First-principles data

Within SevenNet-l3i5 (machine-learned potential), AlH$_{6}$KLiNa [F-43m, no. 216] (remark: doubtful: the cell and its end members may not have kept one structure) is found to have an energy of mixing from K2LiAlH6 and Na2LiAlH6 in the Fm-3m structure of 9.933 meV/atom.